First-principles data

MgSiTeO<sub>6</sub> (space group P-31c) by r²SCAN => O 2p electron count per atom (filled states) 5.1, centre of gravity of the occupied O 2p states with respect to the top of the valence band -2.63 eV
Pd4Cu4Ag (space group P-1) by r²SCAN => average Bader volume of Pd 15.6 Å³, average Bader volume of Cu 11.6 Å³, average Bader volume of Ag 15.0 Å³